Calculated properties

BiSnPdBa (Cmcm); r2SCAN+rVV10; E$_{form}$: -0.80 eV/atom
In$_{4}$La$_{3}$ (Immm); r²SCAN; resistivity–mean free path product along the worst axis: 94.3 ×10⁻¹⁶ Ω m²; charge-current spin polarization P$_{j}$: 14 %
MnNi6In (P4/mmm); r²SCAN; unscreened plasma frequency: 5.28 eV; root mean square (RMS) electron velocity on the Fermi surface: 4.85 ×10⁵ m/s; product of resistivity and mean free path: 10.1 ×10⁻¹⁶ Ω m²; minimum plasma frequency: 5.17 eV; highest plasma frequency ω$_{p}$ in any direction: 5.33 eV; resistivity × MFP along the best axis: 9.71 ×10⁻¹⁶ Ω m²
Sc6Co2Al (Immm); r²SCAN; cell volume per atom: 19.6 Å³/atom
C$_{7}$H$_{15}$ClN$_{2}$O$_{4}$ (P1); r2SCAN+rVV10; hole mass along an axis tilted 10° from [01−1]: 3.4 m₀; m$_{h}$* (13° from a): 6.4 m₀; hole mass along an axis tilted 13° from [011]: 39 m₀
VFe$_{3}$Se$_{4}$ (P-4); r²SCAN; 3d-projected electron count per Fe site in the occupied bands: 6.5; occupied Fe 3d band centre relative to the VBM: -2.83 eV; 3d-projected electron count per V site in the occupied bands: 4.0; occupied V 3d band centre relative to the VBM: -1.97 eV; 4p-projected electron count per Se site in the occupied bands: 4.7; occupied Se 4p band centre relative to the VBM: -3.88 eV
SrCaZr$_{8}$P$_{12}$O$_{48}$ (P-1); r²SCAN; ΔE(VB1–VB2): 0.00 eV
Pt$_{5}$Ge (C2/m); r²SCAN; 5d-projected electron count per Pt site in the occupied bands: 9.0; Pt 5d-band center vs. E$_{F}$ (occupied states): -3.31 eV; 4s-projected electron count per Ge site in the occupied bands: 1.4; Ge 4s-band center vs. E$_{F}$ (occupied states): -10.08 eV; 4p-projected electron count per Ge site in the occupied bands: 2.7; Ge 4p-band center vs. E$_{F}$ (occupied states): -5.37 eV
Pt$_{3}$LaGe$_{2}$ (C2/m); r²SCAN; density of electronic states at ε$_{F}$: 0.51 per eV per atom
Y3Rh4Zn4 (Immm); r²SCAN; density of electronic states at ε$_{F}$: 0.42 per eV per atom
Hg$_{19}$Cs$_{5}$ (I4/m); r²SCAN; unscreened Drude plasma energy: 2.25 eV; lowest of the three principal unscreened plasma energies: 1.57 eV; lowest plasmon energy: 6.43 eV; opaque-surface solar absorptance α$_{sol}$: 56 %; daylight transmittance of a 10 nm film: 37 %; energy width ΔE of the hyperbolic window: 0.00 eV
Pd$_{3}$CoLa$_{6}$ (P2$_{1}$/c); r²SCAN; average atomic basin volume of lanthanum from Bader analysis: 27.6 Å³; average atomic basin volume of cobalt from Bader analysis: 25.5 Å³; average atomic basin volume of palladium from Bader analysis: 34.2 Å³
Ag$_{2}$CoY$_{8}$ (Cm); r²SCAN; density of electronic states at ε$_{F}$: 0.77 per eV per atom
In$_{5}$Fe$_{2}$Sc$_{4}$ (P2/m); r²SCAN; iron electric field gradient (V$_{zz}$): 2.57 ×10²¹ V/m²; asymmetry parameter η of the Fe EFG tensor: 0.55
Rh$_{2}$CoV$_{3}$ (Cmmm); r²SCAN; unscreened plasma frequency: 3.95 eV; root mean square (RMS) electron velocity on the Fermi surface: 3.04 ×10⁵ m/s; product of resistivity and mean free path: 10.6 ×10⁻¹⁶ Ω m²; minimum plasma frequency: 3.12 eV; highest plasma frequency ω$_{p}$ in any direction: 4.61 eV; resistivity × MFP along the best axis: 7.53 ×10⁻¹⁶ Ω m²
InNiRbBr$_{6}$ (P312); r2SCAN+U+rVV10; effective density of states for holes at T = 300 K: 5.5e+20 cm^-3; VB1–VB2 splitting in the spin channel of the VBM: 0.00 eV; absolute energy difference between the majority- and minority-spin VBMs: 0.18 eV
NpBaRbS$_{4}$ (I4mm); HSE; theoretical bandgap: 1.52 eV
Nb2FeRuAs2 (Pm); HSE; theoretical bandgap: 1.05 eV
IrNiCaSi$_{2}$ (I-4m2); r²SCAN; average net Bader charge per Ca atom: 1.39 e; average net Bader charge per Ni atom: -0.27 e; average net Bader charge per Ir atom: -1.99 e; average net Bader charge per Si atom: 0.43 e
Zr4NbC5 (I4/mmm); r²SCAN; ⟨ε$_{2}$^inter⟩ (800–2500 nm): 12
RaLa2ZnO5 (I4/mcm); r²SCAN; energy above the convex hull: 0.0 meV/atom; cohesion energy: 5.81 eV/atom; crystal density: 7.64 g cm⁻³; energy of formation including the spin-orbit interaction: -3.030 eV/atom
Co$_{3}$Cu$_{2}$O$_{8}$ (P-1); r2SCAN+U; effective hole mass at 20 degrees from the direction perpendicular to the a–c plane: 0.72 m₀; m$_{h}$* (4° from a): 5.2 m₀; hole effective mass perpendicular to the ab plane: 28 m₀
BiAgSrTe$_{3}$ (P2$_{1}$/m); HSE; theoretical bandgap: 1.33 eV
Rb2CaCdBr6 (P21/c); r2SCAN+rVV10; absolute value of eQV_zz/h at the calcium nucleus: 0.256 MHz; highest zero-field quadrupole resonance frequency of the Ca nuclei: 0.052 MHz; cadmium electric field gradient (V$_{zz}$): 0.67 ×10²¹ V/m²; asymmetry parameter η of the Cd EFG tensor: 0.76